DFT-r2SCAN predicts that Zn-doped Rh Σ5 (310)[001] symmetric tilt grain boundary (fcc) (solute replacing Rh at 1.8 Å from the GB plane, coverage of 1 atom per 0.91 nm²) (remark: this method missed its lab check) has a solute segregation energy, referenced to a substitutional site in bulk Rh (negative values favour segregation) of -0.15 eV.